Calculated properties

Ca1 Co1 H6 Li1 (F-43m) / DFT (LDA) / static k value: 11.2
Br1 Ca1 O1 (C2/m) / DFT-PBEsol / static k value: 6.0
SrCdSSe (R3m) / DFT (r2SCAN) / static k value: 18.1
wolframite-type ScTaO4 (P2/c), +2% uniaxial strain along [100], other dimensions held / r²SCAN+D3(BJ) / static k value: 23.1
Cd1 Cs2 S2 (Ibam), -1.6% (010) biaxial strain / DFT-PBEsol / static k value: 9.3
ordered Mg0.8Zn0.2S (R3m), at the lattice parameters of Mg4ZnSe5 / DFT-PBEsol / static k value: 9.2
Rb2CaCdF6 (Fm-3m) / r²SCAN+D3(BJ) / static k value: 11.7
ordered Cs0.5Rb0.5NaZr0.5Ti0.5O3 (Amm2) / DFT-PBEsol / static k value: 10.5
B-Ta2O5 (C2/c), (001) in-plane biaxial strain of -1.5%, no out-of-plane cell relaxation / DFT (r2SCAN) / static k value: 29.8; vs expt.: unstrained Ta2O5 (phase not stated): static permittivity 25 (bulk material)
Br1 Ca1 Cl1 H2 O2 Sr1 (Cm), at the lattice parameters of SrH2PbO2BrCl / DFT-PBEsol / static k value: 11.9
MgZn4SSe4 (R3m), at 4.5 GPa / DFT-PBEsol / static k value: 8.9
Cd1 S3 Zn2 (Cc) / DFT-PBEsol / static k value: 9.4
ordered NaBeAs0.75P0.25 (I4mm) / DFT (r2SCAN) / static k value: 12.5
Ba1 Ca2 S1 Se2 (Imm2) / DFT-PBEsol / static k value: 19.1
In1 O2 Rb1 (R-3m), at the lattice parameters of KInO2 / DFT (r2SCAN) / static k value: 9.2
Ba4 In1 P4 Tl3 (Cm) / DFT-PBEsol (remark: doubtful) / static k value: 17.9
Hf2GeN4 (I-42d), +1.2% uniaxial strain along [001] / DFT (r2SCAN) / static k value: 27.2
LiNb3O8 (C2/c) / DFT (r2SCAN) / static k value: 30.1; vs expt.: LiNb3O8 (P21/c): static permittivity 34
RbAgAu2Se2 (C2/m) / DFT (r2SCAN) / static k value: 8.7
Ge1 Hf1 O8 Zr2 (Cmm2) / DFT-PBEsol / static k value: 46.3
Co2P2SeS (P21) / LDA+U / static k value: 23.4
O3 Sr1 Ti1 (R-3), (10-10) in-plane biaxial strain of +3%, no out-of-plane cell relaxation / DFT-PBEsol / static k value: 21.0; vs expt.: unstrained O3 Sr1 Ti1 (Pm-3m): static permittivity 320 (bulk, paraelectric)
NaYSeTe (I212121), +1.6% biaxial strain in the (001) plane, other dimensions held / DFT-PBEsol (remark: doubtful: it relaxed to a cell whose proportions differ from the given one's by over 8%) / static k value: 13.9
F2 Hg1 (Pnma) / DFT (r2SCAN) / static k value: 15.0